Simulation summary

compound, symmetry, functional, D(E) averaged from about 0.4 eV below to about 0.4 eV above EF [states/eV per atom]
B2NP, P3m1, LDA, 0.179